DFT results

Calculations on trifluoroacetylacetone (enol) adsorbed on bare Co(0001) (molecular adsorbate, areal density 1.19 nm⁻²) with r2SCAN+rVV10 yield a d_min(C_ads-Co_surf) of 1.95 Å, a d_min(O_ads-Co_surf) of 2.03 Å, a largest Δd(C-O) on adsorption of 0.120 Å, a largest Δr(C–C) upon adsorption of 0.106 Å and a largest Δd(O-H) on adsorption of -0.061 Å.